formula  space group  theory  cell volume per atom [Å³ per atom]
orthorhombic ScPd$_3$Au$_2$  Cmmm  r2SCAN  16.3